Relaxed structures from a DFT study of interstitial Mg at the threading edge (a-type) dislocation in AlN (P63mc)

They can include metastable forms and reference structures, such as a clean host or a free molecule. Learned potentials proposed many of the starting structures, and made any amorphous part.

The defect in the perfect supercell (Al336MgN336, charge +1, net moment 1 μB), relaxed in r2SCAN:
673
Lattice="17.088 -18.8346 0 20.1949 18.8346 0 0 0 9.9566" pbc="T T T"
Al 17.088 -18.735 1.224
N 15.533 -14.356 1.891
N 18.642 -14.355 1.891
N 21.768 -14.331 1.883
N 13.973 -11.652 1.885
N 17.088 -11.655 1.877
N 20.202 -11.652 1.884
N 10.864 -11.649 1.881
N 23.312 -11.648 1.881
N 9.314 -8.962 1.88
N 12.422 -8.961 1.881
N 15.533 -8.964 1.88
N 18.642 -8.964 1.88
N 21.753 -8.961 1.881
N 24.861 -8.962 1.88
N 7.762 -6.274 1.88
N 10.87 -6.273 1.88
N 13.979 -6.274 1.879
N 17.087 -6.274 1.879
N 20.196 -6.274 1.879
N 23.305 -6.273 1.879
N 26.412 -6.274 1.879
N 29.518 -6.276 1.88
N 6.207 -3.583 1.881
N 9.317 -3.584 1.881
N 12.426 -3.585 1.879
N 15.534 -3.585 1.879
N 18.641 -3.586 1.879
N 21.749 -3.586 1.879
N 24.857 -3.585 1.879
N 27.965 -3.585 1.88
N 31.074 -3.585 1.881
N 4.645 -0.888 1.886
N 7.764 -0.892 1.883
N 10.874 -0.895 1.881
N 13.981 -0.896 1.879
N 17.088 -0.897 1.878
N 20.194 -0.897 1.878
N 23.301 -0.896 1.879
N 26.408 -0.896 1.881
N 29.518 -0.894 1.883
N 32.637 -0.889 1.886
N 1.478 -0.843 1.93
N 35.804 -0.844 1.929
N 3.148 1.82 1.906
N 6.237 1.806 1.888
N 9.331 1.799 1.882
N 12.432 1.795 1.88
N 15.536 1.793 1.879
N 18.641 1.792 1.878
N 21.746 1.792 1.879
N 24.85 1.794 1.88
N 27.951 1.797 1.882
N 31.045 1.804 1.888
N 34.134 1.819 1.906
N 7.778 4.493 1.883
N 10.88 4.488 1.88
N 13.983 4.484 1.879
N 17.088 4.481 1.879
N 20.193 4.481 1.879
N 23.298 4.482 1.879
N 26.402 4.485 1.881
N 29.504 4.492 1.883
N 32.602 4.502 1.883
N 9.327 7.181 1.88
N 12.431 7.176 1.879
N 15.534 7.171 1.879
N 18.64 7.168 1.879
N 21.747 7.168 1.879
N 24.852 7.172 1.88
N 27.955 7.179 1.881
N 10.878 9.869 1.879
N 13.983 9.865 1.88
N 17.086 9.855 1.88
N 20.194 9.853 1.88
N 23.301 9.856 1.88
N 26.404 9.867 1.88
N 18.638 12.534 1.881
N 21.75 12.534 1.881
N 15.538 12.556 1.881
N 24.85 12.557 1.882
N 20.194 15.203 1.888
N 17.102 15.255 1.885
N 23.286 15.256 1.885
N 17.088 -17.12 2.056
Al 13.953 -15.207 2.474
Al 17.088 -15.239 2.479
Al 20.223 -15.206 2.474
Al 12.415 -12.537 2.473
Al 15.533 -12.541 2.468
Al 18.643 -12.54 2.468
Al 21.761 -12.536 2.473
Al 10.869 -9.855 2.47
Al 13.978 -9.853 2.471
Al 17.088 -9.856 2.468
Al 20.198 -9.853 2.47
Al 23.307 -9.854 2.47
Al 26.412 -9.86 2.47
Al 9.319 -7.17 2.47
Al 12.426 -7.167 2.47
Al 15.534 -7.168 2.469
Al 18.642 -7.168 2.469
Al 21.75 -7.167 2.469
Al 24.857 -7.169 2.469
Al 27.962 -7.173 2.469
Al 4.664 -4.487 2.471
Al 7.768 -4.483 2.47
Al 10.874 -4.48 2.469
Al 13.981 -4.48 2.469
Al 17.088 -4.48 2.468
Al 20.195 -4.48 2.468
Al 23.302 -4.48 2.469
Al 26.408 -4.482 2.469
Al 29.513 -4.485 2.47
Al 3.11 -1.792 2.472
Al 6.217 -1.793 2.471
Al 9.324 -1.791 2.47
Al 12.43 -1.792 2.469
Al 15.535 -1.792 2.468
Al 18.641 -1.793 2.468
Al 21.747 -1.793 2.468
Al 24.852 -1.793 2.469
Al 27.958 -1.793 2.47
Al 31.064 -1.795 2.471
Al 34.172 -1.793 2.472
Al 4.705 0.909 2.479
Al 7.787 0.902 2.475
Al 10.883 0.899 2.471
Al 13.985 0.897 2.469
Al 17.088 0.896 2.468
Al 20.193 0.895 2.468
Al 23.297 0.896 2.469
Al 26.399 0.897 2.471
Al 29.495 0.9 2.475
Al 32.577 0.908 2.479
Al 6.231 3.602 2.476
Al 9.331 3.593 2.471
Al 12.432 3.588 2.47
Al 15.535 3.585 2.469
Al 18.64 3.584 2.468
Al 21.745 3.584 2.469
Al 24.85 3.586 2.47
Al 27.952 3.591 2.472
Al 31.051 3.601 2.476
Al 7.776 6.288 2.471
Al 10.878 6.281 2.47
Al 13.981 6.275 2.469
Al 17.086 6.272 2.469
Al 20.193 6.271 2.469
Al 23.3 6.273 2.469
Al 26.405 6.277 2.47
Al 29.507 6.286 2.472
Al 12.427 8.968 2.469
Al 15.53 8.96 2.469
Al 18.638 8.956 2.47
Al 21.748 8.956 2.47
Al 24.856 8.962 2.47
Al 27.959 8.972 2.47
Al 17.08 11.64 2.471
Al 20.194 11.637 2.472
Al 23.308 11.641 2.471
Al 13.978 11.656 2.47
Al 26.41 11.658 2.47
Al 15.529 14.346 2.471
Al 18.626 14.308 2.474
Al 21.762 14.309 2.474
Al 20.194 16.888 2.614
Al 1.704 1 2.678
Al 35.578 1 2.677
N 13.968 -15.236 4.371
N 17.088 -15.245 4.39
N 20.208 -15.235 4.371
N 12.421 -12.546 4.372
N 15.532 -12.543 4.365
N 18.643 -12.543 4.365
N 21.754 -12.545 4.372
N 10.87 -9.858 4.37
N 13.978 -9.855 4.369
N 17.088 -9.858 4.369
N 20.197 -9.855 4.369
N 23.305 -9.857 4.369
N 26.411 -9.861 4.369
N 9.318 -7.17 4.369
N 12.425 -7.168 4.369
N 15.533 -7.169 4.368
N 18.641 -7.169 4.368
N 21.75 -7.168 4.368
N 24.857 -7.17 4.368
N 27.963 -7.173 4.369
N 4.661 -4.486 4.368
N 7.765 -4.481 4.37
N 10.872 -4.48 4.369
N 13.98 -4.48 4.368
N 17.087 -4.481 4.368
N 20.195 -4.481 4.368
N 23.302 -4.48 4.368
N 26.409 -4.482 4.369
N 29.516 -4.483 4.369
N 3.103 -1.792 4.369
N 6.213 -1.792 4.37
N 9.321 -1.792 4.37
N 12.428 -1.792 4.368
N 15.534 -1.792 4.368
N 18.641 -1.792 4.367
N 21.748 -1.792 4.368
N 24.854 -1.792 4.368
N 27.961 -1.793 4.37
N 31.069 -1.793 4.37
N 34.179 -1.793 4.369
N 4.676 0.902 4.376
N 7.777 0.899 4.373
N 10.879 0.898 4.37
N 13.983 0.897 4.368
N 17.088 0.897 4.367
N 20.194 0.896 4.367
N 23.299 0.896 4.368
N 26.403 0.897 4.37
N 29.506 0.897 4.373
N 32.607 0.901 4.376
N 6.221 3.595 4.376
N 9.325 3.591 4.371
N 12.429 3.588 4.369
N 15.534 3.586 4.368
N 18.64 3.585 4.368
N 21.747 3.586 4.368
N 24.852 3.587 4.369
N 27.957 3.589 4.371
N 31.062 3.593 4.376
N 7.771 6.285 4.371
N 10.876 6.28 4.369
N 13.98 6.276 4.368
N 17.086 6.275 4.368
N 20.194 6.274 4.368
N 23.301 6.275 4.369
N 26.407 6.278 4.369
N 29.511 6.283 4.371
N 12.427 8.969 4.368
N 15.532 8.964 4.368
N 18.639 8.962 4.369
N 21.748 8.963 4.369
N 24.856 8.965 4.369
N 27.96 8.971 4.369
N 20.194 11.65 4.371
N 13.979 11.658 4.368
N 17.083 11.65 4.369
N 23.305 11.651 4.37
N 26.409 11.659 4.369
N 15.533 14.347 4.368
N 18.637 14.334 4.368
N 21.751 14.335 4.368
N 1.582 0.91 4.506
N 35.7 0.909 4.506
N 20.194 17.015 4.451
Al 17.088 -17.008 5.043
Al 15.519 -14.327 4.955
Al 18.656 -14.327 4.955
Al 21.765 -14.33 4.968
Al 10.866 -11.648 4.961
Al 13.975 -11.645 4.958
Al 17.088 -11.647 4.96
Al 20.201 -11.644 4.958
Al 23.31 -11.647 4.961
Al 9.317 -8.963 4.959
Al 12.424 -8.959 4.959
Al 15.533 -8.96 4.958
Al 18.642 -8.959 4.958
Al 21.752 -8.959 4.958
Al 24.859 -8.962 4.959
Al 7.767 -6.277 4.959
Al 10.873 -6.273 4.958
Al 13.98 -6.272 4.958
Al 17.088 -6.272 4.957
Al 20.195 -6.272 4.957
Al 23.303 -6.273 4.958
Al 26.409 -6.275 4.958
Al 29.514 -6.279 4.958
Al 6.218 -3.588 4.96
Al 9.323 -3.585 4.959
Al 12.429 -3.584 4.958
Al 15.535 -3.585 4.957
Al 18.641 -3.585 4.957
Al 21.748 -3.585 4.957
Al 24.854 -3.585 4.958
Al 27.959 -3.587 4.959
Al 31.064 -3.59 4.96
Al 1.573 -0.914 5.01
Al 4.674 -0.891 4.963
Al 7.775 -0.894 4.961
Al 10.879 -0.895 4.959
Al 13.983 -0.896 4.958
Al 17.088 -0.896 4.957
Al 20.194 -0.897 4.957
Al 23.299 -0.896 4.958
Al 26.404 -0.896 4.959
Al 29.507 -0.896 4.961
Al 32.608 -0.893 4.963
Al 35.708 -0.915 5.009
Al 3.169 1.833 5.013
Al 6.237 1.804 4.967
Al 9.333 1.799 4.961
Al 12.433 1.795 4.959
Al 15.536 1.793 4.957
Al 18.641 1.792 4.957
Al 21.745 1.792 4.958
Al 24.849 1.793 4.959
Al 27.95 1.797 4.961
Al 31.045 1.802 4.968
Al 34.113 1.832 5.012
Al 7.778 4.494 4.962
Al 10.88 4.488 4.959
Al 13.983 4.483 4.958
Al 17.088 4.48 4.958
Al 20.193 4.479 4.958
Al 23.298 4.481 4.958
Al 26.402 4.485 4.96
Al 29.504 4.492 4.963
Al 32.606 4.504 4.968
Al 9.326 7.181 4.959
Al 12.429 7.175 4.958
Al 15.533 7.169 4.958
Al 18.64 7.166 4.958
Al 21.747 7.166 4.958
Al 24.853 7.17 4.959
Al 27.957 7.178 4.96
Al 10.875 9.868 4.958
Al 13.979 9.861 4.958
Al 17.084 9.852 4.959
Al 20.194 9.85 4.96
Al 23.303 9.853 4.959
Al 26.408 9.864 4.959
Al 15.53 12.547 4.958
Al 18.635 12.531 4.962
Al 21.752 12.532 4.963
Al 24.858 12.549 4.959
Al 17.081 15.231 4.957
Al 20.194 15.184 4.988
Al 23.307 15.232 4.957
N 15.507 -14.322 6.842
N 18.668 -14.322 6.842
N 21.761 -14.336 6.866
N 10.865 -11.65 6.86
N 17.088 -11.652 6.861
N 13.97 -11.643 6.857
N 20.205 -11.643 6.857
N 23.311 -11.649 6.859
N 9.315 -8.963 6.858
N 12.421 -8.959 6.858
N 15.532 -8.962 6.858
N 18.643 -8.961 6.858
N 21.754 -8.959 6.857
N 24.86 -8.962 6.858
N 7.764 -6.276 6.858
N 10.87 -6.273 6.858
N 13.979 -6.273 6.857
N 17.087 -6.274 6.857
N 20.196 -6.273 6.857
N 23.305 -6.273 6.857
N 26.411 -6.275 6.857
N 29.517 -6.278 6.858
N 6.212 -3.587 6.86
N 9.319 -3.584 6.859
N 12.426 -3.585 6.857
N 15.534 -3.585 6.857
N 18.641 -3.585 6.857
N 21.749 -3.585 6.857
N 24.856 -3.585 6.857
N 27.963 -3.586 6.858
N 31.069 -3.588 6.86
N 1.565 -0.925 6.889
N 4.668 -0.891 6.862
N 7.771 -0.894 6.861
N 10.876 -0.895 6.858
N 13.982 -0.896 6.857
N 17.088 -0.897 6.857
N 20.194 -0.897 6.857
N 23.301 -0.896 6.857
N 26.406 -0.896 6.858
N 29.511 -0.895 6.86
N 32.613 -0.893 6.862
N 35.716 -0.925 6.889
N 3.152 1.821 6.876
N 6.23 1.801 6.865
N 9.33 1.798 6.86
N 12.432 1.795 6.858
N 15.536 1.793 6.857
N 18.641 1.792 6.857
N 21.746 1.793 6.857
N 24.85 1.794 6.858
N 27.952 1.797 6.86
N 31.052 1.8 6.865
N 34.13 1.82 6.876
N 7.776 4.492 6.861
N 10.879 4.487 6.859
N 13.983 4.483 6.857
N 17.088 4.481 6.857
N 20.193 4.481 6.857
N 23.299 4.482 6.857
N 26.403 4.485 6.859
N 29.506 4.49 6.861
N 32.609 4.498 6.866
N 9.326 7.18 6.859
N 12.43 7.175 6.857
N 15.534 7.17 6.857
N 18.64 7.168 6.857
N 21.747 7.168 6.857
N 24.852 7.171 6.858
N 27.956 7.178 6.859
N 10.877 9.868 6.858
N 13.981 9.863 6.857
N 17.086 9.855 6.857
N 20.194 9.854 6.858
N 23.301 9.856 6.858
N 26.406 9.864 6.858
N 15.532 12.548 6.857
N 18.637 12.536 6.86
N 21.751 12.537 6.86
N 24.855 12.549 6.858
N 17.084 15.228 6.854
N 20.194 15.193 6.858
N 23.304 15.228 6.854
N 17.088 -17.017 6.957
Al 17.088 -15.141 7.431
Al 10.87 -9.856 7.448
Al 17.088 -9.852 7.448
Al 23.307 -9.854 7.448
Al 26.411 -9.861 7.448
Al 13.975 -9.85 7.448
Al 20.201 -9.849 7.448
Al 9.321 -7.171 7.448
Al 12.426 -7.166 7.447
Al 15.534 -7.167 7.447
Al 18.642 -7.166 7.447
Al 21.751 -7.166 7.447
Al 24.856 -7.169 7.447
Al 27.96 -7.174 7.447
Al 4.671 -4.5 7.449
Al 7.772 -4.485 7.449
Al 10.876 -4.48 7.448
Al 13.982 -4.48 7.447
Al 17.088 -4.48 7.447
Al 20.195 -4.48 7.447
Al 23.301 -4.48 7.447
Al 26.406 -4.483 7.447
Al 29.51 -4.487 7.448
Al 3.146 -1.824 7.437
Al 9.328 -1.792 7.449
Al 12.431 -1.792 7.447
Al 15.536 -1.792 7.447
Al 18.641 -1.792 7.446
Al 21.746 -1.793 7.447
Al 24.851 -1.793 7.447
Al 27.954 -1.794 7.449
Al 34.136 -1.825 7.437
Al 1.614 0.897 7.426
Al 10.883 0.899 7.449
Al 13.985 0.897 7.447
Al 17.088 0.896 7.446
Al 20.193 0.895 7.446
Al 23.297 0.896 7.447
Al 26.399 0.897 7.449
Al 35.668 0.896 7.426
Al 9.329 3.592 7.45
Al 12.431 3.588 7.448
Al 15.535 3.585 7.447
Al 18.64 3.584 7.447
Al 21.746 3.584 7.447
Al 24.85 3.586 7.448
Al 27.953 3.59 7.45
Al 7.774 6.287 7.449
Al 10.878 6.28 7.448
Al 13.981 6.275 7.447
Al 17.086 6.272 7.447
Al 20.193 6.271 7.447
Al 23.3 6.272 7.447
Al 26.405 6.277 7.448
Al 29.509 6.285 7.449
Al 12.426 8.967 7.447
Al 15.53 8.96 7.447
Al 18.638 8.956 7.447
Al 21.748 8.957 7.448
Al 24.857 8.961 7.448
Al 27.961 8.97 7.448
Al 17.079 11.641 7.448
Al 20.194 11.639 7.449
Al 23.308 11.642 7.448
Al 13.975 11.652 7.448
Al 26.413 11.654 7.448
Al 15.522 14.334 7.449
Al 20.194 16.983 7.401
Al 13.966 -15.22 7.466
Al 20.209 -15.219 7.466
Al 12.418 -12.539 7.451
Al 15.522 -12.528 7.454
Al 18.653 -12.528 7.454
Al 21.758 -12.537 7.451
Al 6.228 -1.794 7.452
Al 31.053 -1.796 7.452
Al 4.691 0.905 7.471
Al 7.784 0.901 7.452
Al 29.498 0.899 7.452
Al 32.591 0.904 7.471
Al 6.227 3.599 7.454
Al 31.055 3.597 7.454
Al 18.629 14.318 7.455
Al 21.759 14.318 7.455
N 17.088 -15.017 9.286
N 21.758 -12.541 9.35
N 10.869 -9.857 9.348
N 23.307 -9.856 9.348
N 26.411 -9.861 9.347
N 13.972 -9.844 9.348
N 17.088 -9.848 9.347
N 20.204 -9.844 9.348
N 9.319 -7.171 9.347
N 12.424 -7.165 9.347
N 15.533 -7.166 9.347
N 18.642 -7.166 9.347
N 21.752 -7.164 9.347
N 24.857 -7.169 9.347
N 27.962 -7.173 9.347
N 4.67 -4.501 9.35
N 7.769 -4.484 9.348
N 10.873 -4.479 9.347
N 13.98 -4.479 9.346
N 17.088 -4.48 9.346
N 20.195 -4.479 9.346
N 23.303 -4.479 9.346
N 26.408 -4.482 9.347
N 29.513 -4.486 9.348
N 3.154 -1.845 9.34
N 9.325 -1.792 9.349
N 12.429 -1.792 9.347
N 15.535 -1.792 9.346
N 18.641 -1.792 9.346
N 21.747 -1.792 9.346
N 24.853 -1.792 9.347
N 27.957 -1.794 9.349
N 34.127 -1.846 9.34
N 1.716 0.841 9.287
N 35.566 0.841 9.287
N 10.882 0.898 9.348
N 13.984 0.897 9.346
N 17.088 0.897 9.346
N 20.193 0.896 9.346
N 23.298 0.896 9.346
N 26.4 0.897 9.348
N 9.327 3.591 9.349
N 12.43 3.588 9.347
N 15.535 3.586 9.346
N 18.64 3.585 9.346
N 21.746 3.585 9.346
N 24.852 3.587 9.347
N 27.956 3.589 9.35
N 7.774 6.285 9.349
N 10.876 6.28 9.347
N 13.98 6.276 9.346
N 17.086 6.274 9.346
N 20.194 6.273 9.346
N 23.301 6.274 9.347
N 26.406 6.278 9.348
N 29.509 6.284 9.349
N 12.426 8.968 9.347
N 15.53 8.962 9.347
N 18.639 8.96 9.347
N 21.749 8.96 9.347
N 24.857 8.963 9.347
N 27.961 8.97 9.348
N 17.08 11.644 9.347
N 20.194 11.644 9.349
N 23.308 11.644 9.348
N 13.976 11.653 9.347
N 26.412 11.655 9.348
N 15.524 14.333 9.35
N 20.194 16.932 9.279
N 13.973 -15.232 9.367
N 20.202 -15.231 9.367
N 12.417 -12.542 9.35
N 15.51 -12.507 9.352
N 18.665 -12.507 9.352
N 6.224 -1.796 9.352
N 31.058 -1.797 9.352
N 4.705 0.9 9.368
N 7.786 0.899 9.351
N 29.496 0.898 9.351
N 32.577 0.899 9.368
N 6.224 3.596 9.353
N 31.058 3.595 9.353
N 18.629 14.318 9.355
N 21.759 14.318 9.355
Mg 17.088 -16.933 9.529
Al 1.598 -0.951 9.727
Al 35.684 -0.951 9.729
Al 15.525 -14.297 9.937
Al 18.65 -14.296 9.937
Al 21.764 -14.331 9.939
Al 10.863 -11.648 9.938
Al 13.963 -11.63 9.941
Al 17.088 -11.639 9.931
Al 20.212 -11.63 9.94
Al 23.313 -11.646 9.938
Al 9.316 -8.963 9.937
Al 12.42 -8.954 9.938
Al 15.532 -8.956 9.936
Al 18.644 -8.956 9.936
Al 21.756 -8.953 9.937
Al 24.86 -8.961 9.937
Al 7.768 -6.278 9.937
Al 10.872 -6.272 9.937
Al 13.98 -6.271 9.936
Al 17.088 -6.271 9.936
Al 20.196 -6.271 9.936
Al 23.304 -6.271 9.936
Al 26.409 -6.275 9.936
Al 29.512 -6.281 9.937
Al 6.221 -3.591 9.937
Al 9.324 -3.585 9.937
Al 12.429 -3.584 9.936
Al 15.535 -3.584 9.936
Al 18.641 -3.584 9.935
Al 21.748 -3.584 9.936
Al 24.854 -3.585 9.936
Al 27.958 -3.587 9.937
Al 31.06 -3.593 9.937
Al 4.683 -0.894 9.939
Al 7.779 -0.893 9.939
Al 10.88 -0.894 9.937
Al 13.984 -0.896 9.936
Al 17.088 -0.896 9.935
Al 20.194 -0.897 9.935
Al 23.298 -0.896 9.936
Al 26.402 -0.896 9.937
Al 29.503 -0.895 9.939
Al 32.598 -0.895 9.939
Al 3.149 1.801 9.941
Al 6.248 1.806 9.944
Al 9.337 1.799 9.939
Al 12.435 1.795 9.937
Al 15.537 1.793 9.936
Al 18.641 1.792 9.936
Al 21.745 1.792 9.936
Al 24.847 1.793 9.937
Al 27.945 1.797 9.939
Al 31.034 1.804 9.944
Al 34.133 1.8 9.941
Al 7.78 4.495 9.94
Al 10.881 4.488 9.938
Al 13.983 4.482 9.936
Al 17.088 4.479 9.936
Al 20.193 4.479 9.936
Al 23.298 4.48 9.936
Al 26.401 4.485 9.938
Al 29.503 4.493 9.94
Al 32.606 4.503 9.94
Al 9.327 7.181 9.937
Al 12.429 7.174 9.937
Al 15.533 7.167 9.936
Al 18.639 7.164 9.936
Al 21.747 7.165 9.937
Al 24.853 7.169 9.937
Al 27.956 7.178 9.938
Al 17.083 9.848 9.937
Al 20.193 9.846 9.937
Al 23.304 9.85 9.937
Al 10.875 9.867 9.937
Al 13.978 9.859 9.937
Al 26.408 9.861 9.937
Al 15.526 12.539 9.938
Al 18.634 12.521 9.938
Al 21.754 12.522 9.938
Al 24.861 12.54 9.938
Al 17.073 15.208 9.94
Al 20.194 15.184 9.929
Al 23.315 15.209 9.94
